Calculated properties

## atomic H adsorbed on α-quartz SiO2(0001) with 9.7 geminal silanols per nm², coverage 0.70 per nm²
r2SCAN+rVV10 results
surface deformation energy: 0.00 eV
E_int between the deformed adsorbate and surface: -0.09 eV
nonlocal dispersion component of E_ads: -0.04 eV
zero-point vibrational energy difference upon adsorption: 0.03 eV
highest harmonic vibrational frequency of the adsorbate: 215 cm⁻¹

## phenol adsorbed on Si(100)-(2×1), with one Cl on each dimer atom, coverage 0.85 per nm², intact
r2SCAN+rVV10 results
surface deformation energy: 0.00 eV
E_def(adsorbate): 0.00 eV
E_int between the deformed adsorbate and surface: -0.35 eV
nonlocal dispersion component of E_ads: -0.23 eV